{"formula": "NbW2TiC4", "sg": "Cmm2", "xc": "HSE06 hybrid DFT", "calculated bandgap [eV]": 0.00}
{"formula": "CuPdAu7", "sg": "P312", "xc": "DFT (PBEsol)", "formation enthalpy [eV per atom]": -0.03}
{"formula": "RuZn6", "sg": "Fm-3m", "xc": "HISS", "density of states N(E) averaged over approximately E_F ± 0.2 eV [states/eV per atom]": 0.315}
{"formula": "KNaAg2Te2", "sg": "P-3m1", "xc": "MACE-MPA-0 (machine-learned potential)", "lowest optical phonon frequency at Γ (imaginary shown as negative) [cm-1]": 39.17}
{"formula": "ordered Mg0.5Cd0.5Se0.25S0.75", "sg": "P1", "xc": "PET-MAD-S 1.6 (machine-learned potential)", "bulk elastic modulus [GPa]": 54}
{"formula": "K2Li2ThS4 (potassium lithium thorium sulfide)", "sg": "C2/m", "xc": "optB86b-vdW", "remark": "doubtful", "hole eff. mass (directional harmonic avg.) [m₀]": 4.413}
{"formula": "Mo4Al", "sg": "I4/m", "xc": "HSE06 hybrid DFT", "remark": "doubtful: it includes the strain energy of another functional's geometry", "formation enthalpy [eV per atom]": -0.12}
{"formula": "Ba1 O6 Pb1 S1", "sg": "P312", "xc": "DFT-LDA", "formation enthalpy [eV per atom]": -1.68}
{"formula": "Br4 In2 Se1", "sg": "I4/mmm", "xc": "r2SCAN meta-GGA", "calculated bandgap [eV]": 1.11}
{"formula": "Cs5HBr2F2", "sg": "C2/m", "xc": "HSE06 hybrid DFT", "remark": "doubtful: it includes the strain energy of another functional's geometry", "formation enthalpy [eV per atom]": -1.86}
{"formula": "SrP", "sg": "Immm", "xc": "HSE06 hybrid DFT", "calculated minimum vertical band gap [eV]": 1.102}
{"formula": "intermetallic TaRu2Ti", "sg": "Fm-3m", "xc": "HSE06 hybrid DFT", "density of states N(E) averaged over approximately E_F ± 0.2 eV [states/eV per atom]": 0.525, "average electron speed at the Fermi level [10⁵ m/s]": 4.343}